First-principles data

| crystal | symmetry | functional | result |
|---|---|---|---|
| BaRuIrO6 | P312 | r2SCAN | electron effective mass for density of states calculations 3.6 m₀; effective conduction band density of states (300 K) 1.7e+20 cm⁻³; energy separation to the next conduction band of the same spin 0.00 eV; effective mass (holes) 24 m₀; hole density-of-states effective mass 23 m₀; Nv at room temperature 2.8e+21 cm⁻³ |
| CuCo2F6 | P42/mnm | r2SCAN+U | electron effective mass for density of states calculations 6.4 m₀; effective conduction band density of states (300 K) 4e+20 cm⁻³; energy separation to the next conduction band of the same spin 2.46 eV; effective mass (holes) 23 m₀; hole density-of-states effective mass 21 m₀; Nv at room temperature 2.4e+21 cm⁻³ |
| AgIrF7 | Pnma | r2SCAN | electron effective mass for density of states calculations 0.92 m₀; effective conduction band density of states (300 K) 2.2e+19 cm⁻³; energy separation to the next conduction band of the same spin 0.25 eV; effective mass (holes) 4.3 m₀; hole density-of-states effective mass 9.0 m₀; Nv at room temperature 6.7e+20 cm⁻³ |
| Ca5Sn2P6 | Pbam | r2SCAN | electron effective mass for density of states calculations 0.28 m₀; effective conduction band density of states (300 K) 3.7e+18 cm⁻³; splitting between the lowest and second-lowest conduction bands 0.30 eV; effective mass (holes) 0.52 m₀; hole density-of-states effective mass 1.2 m₀; Nv at room temperature 3.2e+19 cm⁻³ |
| Tl4Pm3ErS8 | R-3m | r2SCAN+rVV10 | electron effective mass for density of states calculations 1.3 m₀; effective conduction band density of states (300 K) 3.9e+19 cm⁻³; splitting between the lowest and second-lowest conduction bands 0.10 eV; effective mass (holes) 0.36 m₀; hole density-of-states effective mass 0.38 m₀; Nv at room temperature 5.9e+18 cm⁻³ |
| Na2LiAlAs2 | Cmce | r2SCAN | electron effective mass for density of states calculations 0.49 m₀; effective conduction band density of states (300 K) 8.7e+18 cm⁻³; splitting between the lowest and second-lowest conduction bands 0.04 eV; effective mass (holes) 0.66 m₀; hole density-of-states effective mass 2.4 m₀; Nv at room temperature 9.5e+19 cm⁻³ |
| Rb3Hg2Br5Cl2 | I4/mmm | r2SCAN+rVV10 | electron effective mass for density of states calculations 0.47 m₀; effective conduction band density of states (300 K) 8e+18 cm⁻³; splitting between the lowest and second-lowest conduction bands 1.73 eV; effective mass (holes) 0.66 m₀; hole density-of-states effective mass 1.8 m₀; Nv at room temperature 6.2e+19 cm⁻³ |
| ordered inverse spinel manganese orthotitanate | - | r2SCAN+U | electron effective mass for density of states calculations 2.4 m₀; effective conduction band density of states (300 K) 9.2e+19 cm⁻³; energy separation to the next conduction band of the same spin 0.02 eV; exchange splitting between the conduction band minima of the two spin channels 0.15 eV; effective mass (holes) 3.1 m₀; hole density-of-states effective mass 2.2 m₀ |